DFT results

ordered Hf<sub>0.5</sub>Zr<sub>0.5</sub>O<sub>2</sub> (Pc, monoclinic), defect pair of F substituting for O and Si substituting for Hf, polar orthorhombic phase, Hf and Zr in alternate (001) planes, charge -1, at a 4-fold site of O, C1 symmetry, atom: the defect's F, with 1 Hf, 2 Zr and 3 O as neighbours by DFT-r2SCAN => ω<sub>E</sub> (stiffest axis, all other atoms clamped) 498 cm^-1, Einstein wavenumber along the intermediate principal axis (all other atoms fixed) 330 cm^-1, ν̃_E (softest axis, all other atoms fixed) 231 cm^-1
2H-MoS2 (P63/mmc), N on S's site next to P on S's site, 2H polytype, at the measured lattice, charge 0, C3v symmetry, atom: the defect's P, with 1 N and 3 Mo as neighbours by DFT-r2SCAN (remark: the structure may be metastable in r2SCAN) => ω<sub>E</sub> (stiffest axis, all other atoms clamped) 332 cm^-1, Einstein wavenumber along the intermediate principal axis (all other atoms fixed) 331 cm^-1, ν̃_E (softest axis, all other atoms fixed) 319 cm^-1
wurtzite AlN (P63mc), B on Al's site next to interstitial N, charge +2, Cs symmetry, atom: the defect's N, with 2 N and 1 B as neighbours by DFT-r2SCAN => ω<sub>E</sub> (stiffest axis, all other atoms clamped) 1090 cm^-1, Einstein wavenumber along the intermediate principal axis (all other atoms fixed) 726 cm^-1, ν̃_E (softest axis, all other atoms fixed) 374 cm^-1
4H-silicon carbide, defect pair of Ti substituting for Si and an O interstitial, 4H polytype, charge +1, Cs symmetry, atom: the defect's O, with 1 C, 1 Si and 1 Ti as neighbours by DFT-r2SCAN => ω<sub>E</sub> (stiffest axis, all other atoms clamped) 907 cm^-1, Einstein wavenumber along the intermediate principal axis (all other atoms fixed) 605 cm^-1, ν̃_E (softest axis, all other atoms fixed) 270 cm^-1
rutile GeO2 (P42/mnm), Sb on Ge's site next to Si on Ge's site, charge +1, C2v symmetry, atom: the defect's Si, with 6 O as neighbours by RPBE at r2SCAN's lattice => ω<sub>E</sub> (stiffest axis, all other atoms clamped) 594 cm^-1
α-quartz silicon dioxide (P3<sub>2</sub>21, trigonal), defect pair of P substituting for Si and Sn substituting for Si, charge 0, C1 symmetry, atom: the defect's P, with 4 O as neighbours by RPBE at r2SCAN's lattice => ω<sub>E</sub> (stiffest axis, all other atoms clamped) 785 cm^-1
baddeleyite (zirconium oxide), defect pair of Si substituting for Zr and Si substituting for Zr, charge 0, C1 symmetry, atom: the defect's Si with the shorter distance to its nearest O, with 4 O as neighbours by DFT-r2SCAN => ω<sub>E</sub> (stiffest axis, all other atoms clamped) 687 cm^-1, Einstein wavenumber along the intermediate principal axis (all other atoms fixed) 628 cm^-1, ν̃_E (softest axis, all other atoms fixed) 535 cm^-1
silicon (Si), defect pair of substitutional Ga and a Li interstitial, charge 0, C3v symmetry, atom: the defect's Li, with 1 Ga and 9 Si as neighbours by DFT-r2SCAN => ω<sub>E</sub> (stiffest axis, all other atoms clamped) 416 cm^-1, Einstein wavenumber along the intermediate principal axis (all other atoms fixed) 379 cm^-1, ν̃_E (softest axis, all other atoms fixed) 378 cm^-1, Einstein wavenumber ν̃_E in the stiffest direction with the remaining atoms held fixed (supercell of 64 sites, one k-point) 417 cm^-1
theta-aluminium oxide, Si substituting for Al, charge +1, Cs symmetry, atom: the defect's Si, with 4 O as neighbours by PBEsol at r2SCAN's lattice => ω<sub>E</sub> (stiffest axis, all other atoms clamped) 667 cm^-1
gallium(III) nitride (GaN), defect pair of F substituting for N and Mn substituting for Ga, charge +2, Cs symmetry, atom: the defect's F, with 3 Ga and 1 Mn as neighbours by HSE06 at r2SCAN's lattice => ω<sub>E</sub> (stiffest axis, all other atoms clamped) 241 cm^-1
BN (F-43m), Si on B's site next to a vacancy of B, charge 0, Cs symmetry, atom: the defect's Si, with 4 N as neighbours by DFT-r2SCAN => ω<sub>E</sub> (stiffest axis, all other atoms clamped) 740 cm^-1, Einstein wavenumber along the intermediate principal axis (all other atoms fixed) 674 cm^-1, ν̃_E (softest axis, all other atoms fixed) 613 cm^-1
aluminum arsenide (AlAs), Si substituting for Al, charge +1, Td symmetry, atom: the defect's Si, with 4 As as neighbours by PBEsol at r2SCAN's lattice => Einstein wavenumber ν̃_E in the stiffest direction with the remaining atoms held fixed (supercell of 64 sites, one k-point) 340 cm^-1
hafnium dioxide (HfO<sub>2</sub>) (Pca2<sub>1</sub>, orthorhombic), defect pair of La substituting for Hf and N substituting for O, charge 0, at a 4-fold site of O, C1 symmetry, atom: the defect's N, with 1 O, 3 Hf and 1 La as neighbours by DFT-r2SCAN (remark: the structure may be metastable in r2SCAN) => ω<sub>E</sub> (stiffest axis, all other atoms clamped) 707 cm^-1, Einstein wavenumber along the intermediate principal axis (all other atoms fixed) 625 cm^-1, ν̃_E (softest axis, all other atoms fixed) 443 cm^-1
gallium antimonide (GaSb), defect pair of Si substituting for Sb and a H interstitial, charge 0, C3v symmetry, atom: the defect's H, with 1 Si and 1 Ga as neighbours by DFT-r2SCAN => ω<sub>E</sub> (stiffest axis, all other atoms clamped) 1878 cm^-1, Einstein wavenumber along the intermediate principal axis (all other atoms fixed) 428 cm^-1, ν̃_E (softest axis, all other atoms fixed) 426 cm^-1
bixbyite indium sesquioxide, defect pair of Al substituting for In and Si substituting for In, charge +1, C1 symmetry, atom: the defect's Al, with 5 O as neighbours by DFT-r2SCAN (remark: the structure may be metastable in r2SCAN; the defect has a further local mode, which wasn't calculated) => ω<sub>E</sub> (stiffest axis, all other atoms clamped) 439 cm^-1, Einstein wavenumber along the intermediate principal axis (all other atoms fixed) 415 cm^-1, ν̃_E (softest axis, all other atoms fixed) 350 cm^-1
germanium (Ge), defect pair of substitutional In and substitutional N, at the measured lattice, charge 0, C3v symmetry, atom: the defect's N, with 3 Ge and 1 In as neighbours by DFT-r2SCAN => ω<sub>E</sub> (stiffest axis, all other atoms clamped) 417 cm^-1, Einstein wavenumber along the intermediate principal axis (all other atoms fixed) 416 cm^-1, ν̃_E (softest axis, all other atoms fixed) 397 cm^-1
cubic yttrium(III) oxide, defect pair of N substituting for O and Si substituting for Y, charge +2, C1 symmetry, atom: the defect's N, with 1 O, 1 Si and 2 Y as neighbours by DFT-r2SCAN => ω<sub>E</sub> (stiffest axis, all other atoms clamped) 755 cm^-1, Einstein wavenumber along the intermediate principal axis (all other atoms fixed) 484 cm^-1, ν̃_E (softest axis, all other atoms fixed) 305 cm^-1
2H-tungsten diselenide, defect pair of Cl substituting for Se and a H interstitial, 2H polytype, at the measured lattice, charge -1, Cs symmetry, atom: the defect's H, with 2 W and 1 Cl as neighbours by DFT-r2SCAN => ω<sub>E</sub> (stiffest axis, all other atoms clamped) 1383 cm^-1, Einstein wavenumber along the intermediate principal axis (all other atoms fixed) 1276 cm^-1, ν̃_E (softest axis, all other atoms fixed) 816 cm^-1
bixbyite scandium(III) oxide, defect pair of Al substituting for Sc and a H interstitial, charge +1, C1 symmetry, atom: the defect's Al, with 6 O as neighbours by DFT-r2SCAN => ω<sub>E</sub> (stiffest axis, all other atoms clamped) 412 cm^-1, Einstein wavenumber along the intermediate principal axis (all other atoms fixed) 390 cm^-1, ν̃_E (softest axis, all other atoms fixed) 342 cm^-1
rhombohedral lanthanum aluminum oxide, defect pair of a H interstitial and a H interstitial, charge +2, Ci symmetry, atom: the other of the defect's two H, with 1 O and 2 La as neighbours by DFT-r2SCAN => ω<sub>E</sub> (stiffest axis, all other atoms clamped) 3318 cm^-1, Einstein wavenumber along the intermediate principal axis (all other atoms fixed) 1132 cm^-1, ν̃_E (softest axis, all other atoms fixed) 704 cm^-1
gallium(III) phosphide (GaP), defect pair of O substituting for P and a H interstitial, charge 0, C3v symmetry, atom: the defect's H, with 1 Ga as neighbours by DFT-r2SCAN (remark: the cell may be too small) => ω<sub>E</sub> (stiffest axis, all other atoms clamped) 2121 cm^-1, Einstein wavenumber along the intermediate principal axis (all other atoms fixed) 435 cm^-1, ν̃_E (softest axis, all other atoms fixed) 431 cm^-1
wurtzite ZnO (P63mc), Al on Zn's site next to Mg on Zn's site, charge +1, Cs symmetry, atom: the defect's Al, with 4 O as neighbours by DFT-r2SCAN => ω<sub>E</sub> (stiffest axis, all other atoms clamped) 507 cm^-1, Einstein wavenumber along the intermediate principal axis (all other atoms fixed) 505 cm^-1, ν̃_E (softest axis, all other atoms fixed) 491 cm^-1
sinoite (disilicon dinitride oxide), defect pair of Al substituting for Si and P substituting for Si, charge 0, C1 symmetry, atom: the defect's P, with 1 O and 3 N as neighbours by HSE06 at r2SCAN's lattice => ω<sub>E</sub> (stiffest axis, all other atoms clamped) 758 cm^-1
indium(III) phosphide (InP), defect pair of O substituting for P and Si substituting for In, charge 0, Cs symmetry, atom: the defect's O, with 1 Si and 1 In as neighbours by DFT-r2SCAN => ω<sub>E</sub> (stiffest axis, all other atoms clamped) 720 cm^-1, Einstein wavenumber along the intermediate principal axis (all other atoms fixed) 226 cm^-1, ν̃_E (softest axis, all other atoms fixed) 210 cm^-1